Computed values

crystal  case  method  remark  log10 of the desorption rate constant in s⁻¹ (200 °C)  log10 of the desorption rate constant in s⁻¹ (300 °C)  log10 of the desorption rate constant in s⁻¹ (400 °C)
CH₃CH₂CH₃ on N-terminated ε-TaN(101̄1)  -  detailed balance with unit sticking on r2SCAN+rVV10//rev-vdW-DF2  the same calculation in rev-vdW-DF2 missed its lab check on binding energies  7.8  9.2  10.1
SiH₄ adsorbed on the (110) facet of Mo₃Si with Si as the terminating layer  -  detailed balance with unit sticking on optB88-vdW//rev-vdW-DF2  the same calculation in rev-vdW-DF2 missed its lab check on binding energies  3.5  5.7  7.3
HfCl₄ adsorbed on the Si-terminated HfSi(210) surface (b < c < a)  -  detailed balance with unit sticking on rev-vdW-DF2  this method missed its lab check on binding energies  -10.3  -5.5  -2.2
Ir(MeCp)(chd) adsorbed on Ir(211)  chd: 1,3-cyclohexadiene  detailed balance with unit sticking on RPBE//rev-vdW-DF2  the same calculation in rev-vdW-DF2 missed its lab check on binding energies; some starts fell apart, so it may be short-lived  -1.6  2.1  4.7
NO bound to the (001) face of β-Mo₂N terminated by both molybdenum and nitrogen  -  detailed balance with unit sticking on optB88-vdW//rev-vdW-DF2  the same calculation in rev-vdW-DF2 missed its lab check on binding energies  -22.1  -15.2  -10.4
SiBr3CH3 adsorbed on Si-terminated NbSi2(10-12)  -  detailed balance with unit sticking on optB88-vdW//rev-vdW-DF2  the same calculation in rev-vdW-DF2 missed its lab check on binding energies  11.5  12.4  12.9
HI adsorbed on the Si-terminated TiSi(210) surface (b < c < a)  -  detailed balance with unit sticking on r2SCAN+rVV10//rev-vdW-DF2  the same calculation in rev-vdW-DF2 missed its lab check on binding energies  8.1  9.2  10.0
Al(CH₃)₂Br/Al₃Sc(111) with mixed Al/Sc termination  -  detailed balance with unit sticking on rev-vdW-DF2  this method missed its lab check on binding energies; some starts fell apart, so it may be short-lived  2.5  5.1  6.8